DFT results

Crystal & Space group & System & Theory & Remark & Result & experiment \\
\hline
K2Mo3As3 & P-6m2 & W at the Mo position (site 2 of 2), 1 in 12 & GGA-PBEsol & - & D(E) averaged from about 0.4 eV below to about 0.4 eV above EF 0.529 states/eV per atom & - \\
Pd4Au3Al & I4/mmm & (100) surface, 10.2 Å film & BEEF-vdW & - & vacuum work function 5.24 eV & - \\
Au7AgSn2Sb2 & C2/m & neutral vacant Au site (12-fold site), 24-atom cell & DFT-LDA & - & D(E) averaged from about 0.4 eV below to about 0.4 eV above EF 0.421 states/eV per atom & - \\
Nb6SnPb & Pm-3 & - & AM05 & - & D(E) averaged from about 0.4 eV below to about 0.4 eV above EF 1.197 states/eV per atom & - \\
La4Ni6Pt2SiGe7 & I-42m & - & r²SCAN & - & formation energy from the elements -0.79 eV per atom & - \\
Sc2Ir6B (111) surface & Fm-3m & 4.6 Å film & DFT-LDA & - & D(E) averaged from about 0.2 eV below to about 0.2 eV above EF 0.703 states/eV per atom & - \\
Ag3InAl2Se6 & I-4 & - & HSE & doubtful: it includes the strain energy of another functional's geometry & formation energy from the elements -0.69 eV per atom & - \\
InAl5N5P & Cm & neutral P-on-N antisite (site 4 of 5), 36-atom cell, from the pure elements & r²SCAN & - & defect formation energy 3.23 eV & - \\
hexagonal samarium sesquioxide & P-3m1 & - & r²SCAN & - & calculated bandgap energy 0.00 eV & Sm2O3 (phase not stated): band gap = 5.0 eV \\
MgMnCo3O8 & C2 & neutral Mn interstitial, 26-atom cell, from the pure elements & GGA-PBEsol & - & defect formation energy -0.98 eV & - \\
InGaAl3P5 & R3m & - & HSE03 & - & calculated Eg^dir 2.018 eV & - \\
ScNb2B4 (100) surface & Immm & 7.8 Å film & GGA-PBEsol & - & vacuum work function 3.89 eV & - \\
Mo2Ga2C & P63/mmc & Ti at the Mo position, 1 in 16 & r²SCAN & doubtful & substitutional energy -1.54 eV & - \\
Pt2CuAl & P4/mmm & In substituting for Cu, 12.5% In & r²SCAN & - & cell length a 3.986 angstrom; lattice parameter c 3.537 angstrom; average of the 12 shortest interatomic distances from the doping site 2.789 angstrom; change in cell volume per atom 2.156 % & - \\
B4P2AsSb & R3m & - & r²SCAN & - & volume per atom 13.7 Å3/atom & - \\
Y3AlS & R-3m & - & GGA-PBEsol & - & volume per atom 26.1 Å3/atom & - \\